Ge(110), with one F on each top Ge atom, etch step (*Ge)(*GeF)2GeF + HCl(g) → (*Ge)(*GeF)GeClF + *GeHF (HCl breaking the Ge-Ge chain bond), 1.36 nm² cell
functional: r²SCAN+rVV10
change in the slab's outward dipole per simulation cell on going from the unreacted surface to the saddle point: 0.30 e Å
transition-state Hirshfeld charge of the reacting chlorine atom: 0.10 e
transition-state Hirshfeld charge of the reacting hydrogen atom: 0.04 e
change in surface-normal dipole per cell with products adsorbed vs. the pre-reaction surface (outward positive): 0.11 e Å

Si(111):CH3 (one CH3 bound to each first-layer Si), etch step (*Si)3Si(CH3) + HBr(g) → (*Si)2SiBr(CH3) + *SiH (HBr breaking the Si-Si back bond), 1.15 nm² slab model
functional: r²SCAN+rVV10
Δμ per cell along the outward normal (final minus initial surface, any gaseous product removed): -0.15 e Å

amorphous Si3N4 with 4.3 F and 4.3 NH per nm², etch step (*N)2(*NH)SiF + H2O(g) → (*N)(*NH)SiF(OH) + *NH (H2O breaking the Si-N back bond (to *N)), at the Si that starts bonded to F at 1.59, N at 1.69, N at 1.80 and N at 1.84 Å, whose 1.84 Å bond breaks, 1.16 nm² cell
functional: r²SCAN+rVV10
remark: its edge-sharing tetrahedra may be unusually reactive; one patch of a glass that a learned potential made; one site of one small amorphous model; the surface is metastable, as it has a lower form
change in surface-normal dipole per cell with products adsorbed vs. the pre-reaction surface (outward positive): 0.00 e Å

amorphous SiO2 surface bearing 1.4 free OH groups per square nanometer, etch step (*O)SiF3 + HF(g) + NH3(g) → *OH + NH3(g) + SiF4(g) (HF breaking the last Si-O back bond, with NH3 as the proton's relay; once the site has reacted with 2 HF), four-coordinate Si site, Si-F = 1.56/1.57/1.58 Å and Si-O = 1.59 Å in the initial state, 1.59 Å bond dissociates, 1.45 nm² periodic cell
functional: r²SCAN+rVV10
remark: one patch of a glass that a learned potential made; one site of one small amorphous model; the surface is metastable, as it has a lower form
Δμ per cell along the outward normal (final minus initial surface, any gaseous product removed): 0.29 e Å

H-covered diamond(111), neutral N atom on C's site, 0.88 nm² cell
functional: r²SCAN+rVV10
remark: a carrier lies partly on the slab's underside; a state is metallic, and so sensitive to the k-mesh
change in the cell's outward dipole (with N in the top atomic layer, from the slab with N in the eighth atomic layer): -0.56 e Å
change in the cell's outward dipole (with N in the fourth atomic layer, from the slab with N in the eighth atomic layer): -0.20 e Å

fluorinated β-Ga2O3(010) with surface densities of 2.9 nm⁻² terminal F and 8.7 nm⁻² bridging F, etch step HCl(g) → Cl (on 1 Ga) + H (on 1 O) (HCl splitting its H-Cl bond, starting over Ga and O), 1.37 nm² slab model
functional: r²SCAN+rVV10
remark: the surface is metastable, as it has a lower form
change in surface-normal dipole per cell with products adsorbed vs. the pre-reaction surface (outward positive): -0.03 e Å

monoclinic HfO2(-111) hydroxylated to 2.3 terminal OH/nm² and 2.3 bridging OH/nm², reaction O-H* + BBr3 → O-BBr2* + HBr (first ligand exchange), lateral cell size 1.31 nm²
functional: r²SCAN+rVV10
remark: the saddle covers only a later part of the step
μ_z(TS) − μ_z(initial surface) per cell with z pointing out of the surface: -0.33 e Å

unpassivated GaAs(110) surface, etch step *GaCl2 + HCl(g) → *GaCl2-Cl + H (on 1 As), where Cl is shared with Ga (HCl splitting its H-Cl bond; once the site has reacted with 2 HCl), 1.35 nm² slab model
functional: r²SCAN+rVV10
change in surface-normal dipole per cell with products adsorbed vs. the pre-reaction surface (outward positive): 0.05 e Å

amorphous Si2N2O with 1.7 NH2, 3.4 OH and 3.4 NH per nm², etch step (*N)(*O)2Si(NH2) + HCl(g) → (*O)2SiCl(NH2) + *NH (HCl breaking the Si-N back bond), at the Si that starts bonded to O at 1.63, O at 1.64, N at 1.71 and N at 1.72 Å, whose 1.72 Å bond breaks, 1.18 nm² cell
functional: r²SCAN+rVV10
remark: its edge-sharing tetrahedra may be unusually reactive; one patch of a glass that a learned potential made; one site of one small amorphous model; the surface is metastable, as it has a lower form
change in surface-normal dipole per cell with products adsorbed vs. the pre-reaction surface (outward positive): -0.03 e Å